Calculated properties

r²SCAN molecular dynamics gives the recoil ejection of W from the surface of (110) surface of tungsten, initially bare, with 3.5 oxygen atoms added per square nanometer (kick along the outward normal to W, 10 W-W and 1 W-O bonds to the surface, 1.15 Å below the highest atom, 0.85 nm² cell at 0 K, one trajectory at 12.17 eV recoil) a restoring force on W at 15.54 fs of 4.10 eV/Å, a restoring force on W at 32.35 fs of 3.14 eV/Å, a restoring force on W at 47.31 fs of 3.47 eV/Å, a restoring force on W at 68.31 fs of 3.49 eV/Å, a restoring force on W at 89.31 fs of 2.95 eV/Å and a restoring force on W at 116.31 fs of 2.99 eV/Å.